r2SCAN predicts that a MgNi$_3$(0001) slab (P6$_3$/mmc, hexagonal) (6.2 Å thick film) has an electronic density of states near the Fermi level (within about 0.2 eV) of 0.808 states/eV per atom, a spin polarization around the Fermi energy of -67.48 %, a maximum atom-resolved spin moment of 0.707 Bohr magnetons and an orbital magnetic moment μ$_L$ of the most magnetic species of 0.041 Bohr magnetons.